Computed values

HSE06 predicts that a neutral Se vacancy (site 1 of 3) in La6CuSe5 (C2/m) (36-atom cell) has a mean density of states in a window of roughly ±0.4 eV centred on E_F of 0.532 states/eV per atom.